- triclinic C8H26Al2N4 (space group P-1): HSE06+D3 longest distance from H to its first shell of neighbours 1.589 Å